Calculated properties

| formula | space group | system | theory | remark | result |
|---|---|---|---|---|---|
| GaAl2As3 | P3m1, #156 | on the lattice of GaAl2P3 | PBE | - | shear modulus (Hill average) 40.89 GPa; Young's modulus (Hill average) 109.0 GPa; elastic constant C11 173.4 GPa; elastic constant C12 81.60 GPa; elastic constant C13 71.59 GPa |
| LiNa2CuS2 | P-6m2 | - | PET-OMat-S (machine-learned potential) | - | shear modulus (Hill average) 23.77 GPa; Young's modulus (Hill average) 59.48 GPa; elastic constant C11 109.0 GPa; elastic constant C12 41.40 GPa; elastic constant C13 18.10 GPa; elastic constant C33 39.66 GPa |
| FeCoPtNi | Pmmm, #47 | - | MACE-MPA-0 (machine-learned potential) | - | shear modulus (Hill average) 102.0 GPa; Young's modulus (Hill average) 262.6 GPa; Poisson's ratio (Hill average) 0.288; longitudinal speed of sound in a polycrystal 5.309 km/s; transverse speed of sound in a polycrystal 2.898 km/s; elastic Debye temperature 413.5 K |
| GaBNAs | P-6m2 | - | PBE+D3(BJ) | doubtful | shear modulus (Hill average) 43.27 GPa; Young's modulus (Hill average) 108.4 GPa; elastic constant C11 385.7 GPa; elastic constant C12 136.2 GPa; elastic constant C13 1.73 GPa; elastic constant C33 28.87 GPa |